When the crystalline TaV/a-HfO₂ interface, with 2 O/nm² at the interface is calculated with DFT-r2SCAN (remark: a learned potential made the glass), the work function of the separated electrode is 4.695 eV and the unrelaxed work of adhesion is 3.596 J m⁻².
When Ir3Sn on amorphous ZrO2 is calculated with DFT-r2SCAN (remark: a learned potential made the glass), the work function of the separated electrode is 4.560 eV and the unrelaxed work of adhesion is 0.774 J m⁻².
We ran DFT-r2SCAN on the Ta₃Sc/a-ZrO₂ interface (remark: a learned potential made the glass) and found that its work function of the separated electrode is 3.325 eV and its unrelaxed work of adhesion is 4.277 J m⁻².
When largely disordered CaCd on amorphous ZrO2 with 2 O/nm² between them is calculated with DFT-r2SCAN (remark: a learned potential made the glass), the work function of the separated electrode is 3.362 eV and the unrelaxed work of adhesion is 3.507 J m⁻².
When the Ta₃W/a-Al₂O₃ interface is calculated with DFT-r2SCAN (remark: a learned potential made the glass), the work function of the separated electrode is 3.931 eV and the unrelaxed work of adhesion is 2.867 J m⁻².
When the largely disordered Cr₃Tl/a-HfO₂ interface, with 7 O/nm² at the interface is calculated with DFT-r2SCAN (remark: a learned potential made the glass), the work function of the separated electrode is 4.464 eV.
When crystalline Nb3TaN4 on amorphous Al2O3 with 4.5 O/nm² between them is calculated with DFT-r2SCAN (remark: a learned potential made the glass), the work function of the separated electrode is 5.953 eV.
We ran DFT-r2SCAN on crystalline RuW on amorphous HfSiO4 (remark: a learned potential made the glass) and found that its work function of the separated electrode is 4.794 eV and its unrelaxed work of adhesion is 1.789 J m⁻².
We ran DFT-r2SCAN on the LuZr/a-ZrO₂ interface (remark: a learned potential made the glass) and found that its work function of the separated electrode is 3.183 eV and its unrelaxed work of adhesion is 4.523 J m⁻².
We ran DFT-r2SCAN on crystalline CdNb on amorphous Al2O3 (remark: a learned potential made the glass) and found that its work function of the separated electrode is 4.047 eV and its unrelaxed work of adhesion is 1.701 J m⁻².
We ran DFT-r2SCAN on the crystalline AlW/a-HfO₂ interface, with 2 O/nm² at the interface (remark: a learned potential made the glass) and found that its work function of the separated electrode is 4.754 eV and its unrelaxed work of adhesion is 3.234 J m⁻².
We ran DFT-r2SCAN on the crystalline TaTiC₂/a-HfO₂ interface, with 4.5 O/nm² at the interface (remark: a learned potential made the glass) and found that its work function of the separated electrode is 5.070 eV.
When the crystalline Zr₃AlC₄/a-Al₂O₃ interface, with 7 O/nm² at the interface is calculated with DFT-r2SCAN (remark: a learned potential made the glass), the work function of the separated electrode is 4.840 eV.
We ran DFT-r2SCAN on the NiTi/a-HfO₂ interface (remark: a learned potential made the glass) and found that its work function of the separated electrode is 3.591 eV and its unrelaxed work of adhesion is 3.144 J m⁻².
We ran DFT-r2SCAN on the largely disordered strontium/a-Al₂O₃ interface, with 4.5 O/nm² at the interface (remark: a learned potential made the glass) and found that its work function of the separated electrode is 2.787 eV.
When the Tl₃Pt/a-Al₂O₃ interface is calculated with DFT-r2SCAN (remark: a learned potential made the glass), the work function of the separated electrode is 3.504 eV and the unrelaxed work of adhesion is 0.375 J m⁻².